Calculations on Fe_Zn in zinc blende ZnTe (neutral charge state, spin magnetic moment 4 μB) with r2SCAN yield an on-site force constant of Fe along the softest direction of 6.4 eV/Å², a Fe self-force constant in the principal direction of intermediate stiffness of 6.4 eV/Å² and an on-site force constant of Fe along the stiffest direction of 6.5 eV/Å².